1. clean Pd(111) surface, surface Pd atom (bonded to 9 Pd, and to Cl of the adsorbate; level with the adsorbate-free surface's top heavy atom; one of 3 alike) beside reacted ClF3 (split into Cl (on Pd) and 3 × F (on Pd)), at a coverage of 0.95/nm²: r2SCAN+rVV10 (remark: other products may be lower) shortest Pd-Pd bond distance 2.69 Å, length of the longest palladium–palladium bond 2.82 Å, surface–adsorbate Pd–Cl bond length 2.40 Å